Computed values

Bi incorporated on the Ge sublattice (Bi_Ge) in trigonal Ge3Ti5 (space group P-31m) (1 of 18 replaced) was studied in r2SCAN meta-GGA, where its density of states within about 0.4 eV of the Fermi level equals 0.698 states/eV per atom.
Within DFT (PBEsol), tetragonal As2BaPt2 (space group I4/mmm) is found to have a density of states within about 0.4 eV of the Fermi level of 0.475 states/eV per atom.
trigonal CaGePt (space group P31m) was studied in TM, where its density of states within about 0.4 eV of the Fermi level equals 0.439 states/eV per atom.
Li substituting for Ga (next to 6 Ga and 6 Ta) in Ta3MoGa2C2 (space group P3m1) (1 in 8) was studied in mBEEF, where its density of states within about 0.4 eV of the Fermi level equals 0.405 states/eV per atom.
Within DFT (PBEsol), Sc incorporated on the Ca sublattice (Sc_Ca) in tetragonal Ca2GaNi3Si4 (space group P-4m2) (1 of 8 replaced) is found to have a density of states within about 0.4 eV of the Fermi level of 0.386 states/eV per atom.
Within DFT (PBEsol), Mo incorporated on the Au sublattice (Mo_Au) in purple plague (AuAl2) (space group Fm-3m) (6.25% Mo doping) is found to have a density of states within about 0.4 eV of the Fermi level of 0.384 states/eV per atom.
Within r2SCAN meta-GGA, Sc5PtNi4 (space group P4/mmm) is found to have a density of states within about 0.4 eV of the Fermi level of 0.627 states/eV per atom.
Re incorporated on the W sublattice (Re_W) in tetragonal CrMo2W (space group P4mm) (1 of 8 replaced) was studied in SCAN+rVV10, where its density of states within about 0.4 eV of the Fermi level equals 0.604 states/eV per atom.
Within r2SCAN meta-GGA, monoclinic AsIn3NSb (space group Cm) is found to have a density of states within about 0.4 eV of the Fermi level of 0.107 states/eV per atom.
A neutral Ga vacancy defect (Vac_Ga) in hexagonal GaOSc3 (space group P63/mmc) (30 atoms/cell) was studied in r2SCAN+rVV10, where its density of states within about 0.4 eV of the Fermi level equals 0.909 states/eV per atom.
Within HSE12s, tetragonal Al2Ga2Mg (space group I4/mmm) (remark: doubtful) is found to have a density of states within about 0.4 eV of the Fermi level of 0.242 states/eV per atom.
A neutral Mg vacancy defect (Va_Mg) in tetragonal Ga4MgV2 (space group I4/mmm) (28 atoms/cell) was studied in HSE06 hybrid DFT, where its density of states within about 0.4 eV of the Fermi level equals 0.333 states/eV per atom.